Calculated properties

Task: estimate the RPA@PBEsol on r2SCAN+rVV10 geometries result for a bilayer of WSSe (Se-W-S from the bottom) on MoSe2 midway between AbA BaB and AbA CbC stacking (stacking notation starts at the bottom, capitals mark anions, common in-plane lattice imposed on the layers) (remark: not checked against measurements; sensitive to the layer spacing, which this method didn't relax).
Answer: ΔE_tot w.r.t. AbA BaB stacking 24.65 meV per unit cell

Q: What does DFT-LDA give for a bilayer of WSSe (Se-W-S from the bottom) on MoSSe (S-Mo-Se from the bottom) in AbA AcA stacking (stacking notation starts at the bottom, capitals mark anions, common in-plane lattice imposed on the layers) (remark: not checked against measurements)?
A: The ΔE_tot w.r.t. AbA BaB stacking is 71.30 meV per unit cell, the spacing of the atomic planes bounding the van der Waals gap is 3.771 angstrom and the electrostatic potential jump from the vacuum below to the vacuum above is 37.6 mV.

Q: What does optB86b-vdW give for a bilayer of H-MoSTe (S-Mo-Te from the bottom) on WSe2 midway between AbA BaB and AbA CbC stacking (stacking notation starts at the bottom, capitals mark anions, common in-plane lattice imposed on the layers) (remark: not checked against measurements; sensitive to the choice of valence shells)?
A: The ΔE_tot w.r.t. AbA BaB stacking is 19.20 meV per unit cell and the spacing of the atomic planes bounding the van der Waals gap is 3.191 angstrom.

Q: What does r2SCAN+rVV10 give for a bilayer of MoSSe (Se-Mo-S from the bottom) on MoSe2 with its upper layer shifted 5/6 of the cell's long diagonal from AbA AcA stacking (sites lettered from the bottom, anions in capitals, strained to a common lattice, AbA BaB is at 1/3) (remark: not checked against measurements)?
A: The ΔE_tot w.r.t. AbA BaB stacking is 49.46 meV per unit cell, the spacing of the atomic planes bounding the van der Waals gap is 3.639 angstrom and the electrostatic potential jump from the vacuum below to the vacuum above is -726.0 mV.